{"formula": "InAl3As4", "sg": "P-43m", "case": "interstitial Co, an ordered alloy", "xc": "HSE06", "remark": "a lower state may be missing; less sure for a partly filled d or f shell; this method missed its lab check", "(+/0) defect level above the top of the valence band [eV]": 2.02, "(+/0) defect level below the bottom of the conduction band [eV]": 0.13}
{"formula": "4H-silicon carbide", "case": "Cl-As pair (Cl_C–As_Si), on the hexagonal site of C and the hexagonal site of Si, net spin 1 μB at charge +1 and 0 μB at charge 0", "xc": "HSE06", "remark": "depends on the cell's size", "(+/0) defect level above the top of the valence band [eV]": 2.54, "(+/0) defect level below the bottom of the conduction band [eV]": 0.60}
{"formula": "adatom of vanadium on free-standing monolayer 2H-MoS2", "xc": "r2SCAN+rVV10", "remark": "such values missed their lab check", "(2+/+) defect level above the top of the valence band [eV]": -0.24, "(2+/+) defect level below the bottom of the conduction band [eV]": 2.00, "(+2/+1) charge transition level relative to the vacuum level [eV]": -6.40, "(+/0) defect level above the top of the valence band [eV]": 0.90, "(+/0) defect level below the bottom of the conduction band [eV]": 0.87, "(+1/0) charge transition level relative to the vacuum level [eV]": -5.26}
{"formula": "sapphire (aluminium oxide)", "case": "As-for-O substitution, net spin 1 μB at charge +4 and 0 μB at charge +3", "xc": "DD-r2SCAN", "remark": "it has rearranged away from the named sites; an unsure charge correction", "(4+/3+) defect level above the top of the valence band [eV]": 4.12, "(4+/3+) defect level below the bottom of the conduction band [eV]": 6.03}
{"formula": "monoclinic hafnium dioxide", "sg": "P21/c, #14", "case": "vacancy-N pair (V_O–N_O), on the O site with 3 Hf neighbours at a mean 2.08 Å and the O site with 3 Hf neighbours at a mean 2.08 Å, net spin 0 μB at charge +3 and 1 μB at charge +2, in a metastable form at charge +2", "xc": "DD-r2SCAN", "remark": "one charge is never the lowest (negative U)", "(3+/2+) defect level above the top of the valence band [eV]": 4.15, "(3+/2+) defect level below the bottom of the conduction band [eV]": 2.43}
{"formula": "wurtzite aluminum nitride", "case": "Zr-Zn pair (Zr_Al–Zn_Al), in its lowest form at each charge", "xc": "HSE06", "remark": "its two charges lie on unlike sites or axes; not checked against measurements", "(0/−) defect level above the top of the valence band [eV]": 5.03, "pressure coefficient of ε(0/-1) − EV [meV/GPa]": 8, "shift per unit pressure of the (0/-1) trap depth measured from the conduction band edge, EC − ET [meV/GPa]": 35}